Computed values

## HgZnSeTe [P3m1]
WC results
theoretical band gap: 0.0 eV